First-principles data

Al3PAs2 [P3m1] by MS2 => electron effective mass m* 0.33 m₀
Na3VAs2Cl2 [Fmm2], at 2 GPa by PBE (remark: doubtful) => electron effective mass m* 2.78 m₀
AgSrSBr [#129] by PBEsol => electron effective mass m* 0.33 m₀
Cu5Tl3O4 [#5] by r2SCAN (remark: doubtful) => electron effective mass m* 1.18 m₀
SrLi4Se2I2 [#123], +2% [110] uniaxial strain, lateral dimensions fixed by PBE => electron effective mass m* 0.57 m₀
Pb3SO6 [#63] by rev-vdW-DF2 => electron effective mass m* 0.83 m₀
cristobalite-type BPO4 [#82] by PBE => electron effective mass m* 0.59 m₀
ordered In0.5Sc0.5N [#156] by PBE => electron effective mass m* 0.21 m₀